{"formula": "O-site N dopant in amorphous InGaZnO (In/Ga/Zn = 3/2/1)", "case": "O site, originally CN = 4 with r(O–Ga) = 1.85, 1.97 Å and r(O–In) = 2.25, 2.63 Å, EC − EF = 0, w.r.t. ½N2 and ½O2", "xc": "HISS", "remark": "a learned potential made the glass; not checked against measurements, and a related check on crystals missed; one site in one model", "formation energy in charge state +1 [eV]": 6.46}
{"formula": "isolated neutral N–Rh atom pair", "case": "lowest electronic state found, relative to the separated-atom limit", "xc": "scalar-relativistic r2SCAN", "remark": "not checked against measurements", "interaction potential at an internuclear distance of 0.45 Å [eV]": 865.0, "interaction potential at an internuclear distance of 0.5 Å [eV]": 642.8, "interaction potential at an internuclear distance of 0.6 Å [eV]": 355.6, "interaction potential at an internuclear distance of 0.7 Å [eV]": 192.1, "interaction potential at an internuclear distance of 0.8 Å [eV]": 103.6, "interaction potential at an internuclear distance of 0.9 Å [eV]": 55.68}
{"formula": "oxygen adatom defect on an unsupported 2H-MoS2 monolayer with 2% in-plane biaxial tensile strain", "xc": "dielectric-dependent range-separated hybrid r2SCAN", "most stable charge state for EF at midgap [e]": 0.00, "lone stable charge state [e]": 0.00}
{"formula": "Ru(10-15) with adsorbed CH3C(CH)CHC(CH2)CH2", "xc": "r2SCAN+rVV10//rev-vdW-DF2", "remark": "the same calculation in rev-vdW-DF2 missed its lab check", "reaction energy of formation from gaseous CH4 and gaseous H2 [eV]": 5.03}